CsLaSn2O6 (space group P4/mmm) by r²SCAN+rVV10 → calculated smallest direct gap 1.982 eV
2H-CuAlO$_2$, +4.5% shear deformation between [1$\bar{1}$00] and [0001] by MN12-SX → calculated smallest direct gap 4.060 eV
C16H6Cl2N4 (space group P21/c) by DSH → calculated smallest direct gap 3.522 eV
BaTiO3 (space group Amm2), +1.8% shear strain between [001] and [010] by DFT (PBEsol) → calculated smallest direct gap 2.328 eV [measured: unstrained BaTiO3 (tetragonal, P4mm): smallest direct gap 3.13 eV (single crystal, 298 K, from k^2 extrapolation, optical absorption edge)]
InSiO$_3$ (space group P$\bar{3}$1m), -3% uniaxial strain parallel to [1$\bar{1}$00] by DFT (r2SCAN) → calculated smallest direct gap 2.813 eV
HfSe3 (space group P21/m), -1% biaxial strain in the (001) plane by DFT (r2SCAN) → calculated smallest direct gap 0.701 eV
NaS (space group Cmce) by hybrid DFT (HSE06) (remark: doubtful: it relaxed to a cell whose proportions differ from the given one's by over 8%) → calculated smallest direct gap 3.094 eV, hole mass (harmonic mean over directions) 1.454 m_e
C5H5N3S (space group P-1) by r²SCAN+rVV10 → calculated smallest direct gap 2.101 eV